Simulation summary

LaMg<sub>2</sub>Zn<sub>2</sub> [C2/m] | MACE-MPA-0 (machine-learned potential) (remark: doubtful: it relaxed to a cell whose proportions differ from the given one's by over 8%) | K<sub>0</sub> 44 GPa
Ta2RuN [P-6m2] | PET-OMat-S (machine-learned potential) | K<sub>0</sub> 258 GPa
Hf<sub>4</sub>AlSiC<sub>2</sub> [P-6m2] | MACE-MPA-0 (machine-learned potential) | K<sub>0</sub> 150 GPa
Mg<sub>2</sub>GeO<sub>4</sub> [I-42m] | rigid-ion Morse (force field) (remark: doubtful: it relaxed to a cell whose proportions differ from the given one's by over 8%) | K<sub>0</sub> 85 GPa [observed: Mg2GeO4 (olivine, Pnma): bulk modulus 120 GPa (single crystal, 298 K, adiabatic)]
Li<sub>3</sub>MgZn<sub>6</sub>Al<sub>2</sub> [R3m] | MACE-MPA-0 (machine-learned potential) | K<sub>0</sub> 47 GPa
CdHg<sub>2</sub>ZnS<sub>4</sub> [I-42m] | PET-OMAD-S (machine-learned potential) | K<sub>0</sub> 63 GPa
HfTiCN [P-6m2] | PBEsol | K<sub>0</sub> 259 GPa
HfTaNbC2 [Imm2] | PBEsol | K<sub>0</sub> 225 GPa
Ag2CdSnSe3S [Pm] | PBEsol | K<sub>0</sub> 51 GPa
Al3GaP2Sb2 [Pm] | PET-MAD-S 1.6 (machine-learned potential) | K<sub>0</sub> 65 GPa
Be2ZnCdSe4 [Pm] | PET-OMat-S (machine-learned potential) | K<sub>0</sub> 58 GPa
TiNiSi<sub>2</sub> [P4/nmm] | PBEsol | K<sub>0</sub> 149 GPa
vacancy-ordered double perovskite Cs<sub>2</sub>RuBr<sub>6</sub> | PBEsol | K<sub>0</sub> 12 GPa
BaSrPtZn [R3m] | SevenNet-l3i5 (machine-learned potential) | K<sub>0</sub> 13 GPa
ZrGeO<sub>4</sub> [I4<sub>1</sub>/amd] | rigid-ion Morse (force field) | K<sub>0</sub> 234 GPa [observed: ZrGeO4 (I41/a): bulk modulus 238 GPa]
Cs<sub>2</sub>CdO<sub>2</sub> [I4/mmm] | PBEsol | K<sub>0</sub> 25 GPa
WIr<sub>2</sub>Cu [I4/mmm] | PBEsol | K<sub>0</sub> 326 GPa
CaYS<sub>2</sub> [P4/mmm] | PBEsol | K<sub>0</sub> 83 GPa
Cs<sub>2</sub>NaLiZn<sub>2</sub>O<sub>4</sub> [Cm] | MACE-MPA-0 (machine-learned potential) | K<sub>0</sub> 35 GPa
LiLaSTe [P3m1] | HISS | K<sub>0</sub> 38 GPa
Nb4Ni4Si3Ge [I4mm] | PBEsol | K<sub>0</sub> 215 GPa
TiSi<sub>3</sub>O<sub>8</sub> [C2/m] | PET-OMAD-S (machine-learned potential) | K<sub>0</sub> 267 GPa
Zr<sub>2</sub>Pt<sub>2</sub>GaSb [I-42d] | PBEsol | K<sub>0</sub> 148 GPa
Ag<sub>2</sub>GeSe<sub>2</sub>Te [Imm2] | PET-OMAD-S (machine-learned potential) | K<sub>0</sub> 50 GPa